Computed values

- PdAuIn<sub>4</sub>(1 0 1) surface (P4/mmm), 11.1 Å film: HISS work function Φ 4.13 eV
- Ta<sub>4</sub>W<sub>3</sub>Mo<sub>4</sub>(1 0 0) surface (C2/m), 14.3 Å film: SG4 work function Φ 3.78 eV
- Y<sub>2</sub>CuGa(1 1 0) surface (P4/mmm), 12.1 Å film: r2SCAN meta-GGA work function Φ 3.51 eV
- Ag<sub>2</sub>Cu<sub>3</sub>In(0 1 0) surface (Cm), 4.6 Å film: DFT (PBEsol) work function Φ 4.34 eV
- La<sub>3</sub>Pd(1 1 0) surface (Cmcm), 3.7 Å film: r2SCAN meta-GGA work function Φ 2.62 eV
- Mg<sub>5</sub>Rh<sub>6</sub>Bi, (010) surface slab, about 13 Å thick ({110} on the underlying cubic axes), with Li for the outermost Mg: r2SCAN meta-GGA work function Φ 4.09 eV
- CoNiSn<sub>4</sub>(11-20) surface (R-3m), 4.3 Å film: DFT (PBEsol) work function Φ 4.40 eV
- CaLa<sub>4</sub>Zn<sub>5</sub>(1 1 0) surface (P4/mmm), 10.4 Å film: BLYP work function Φ 1.71 eV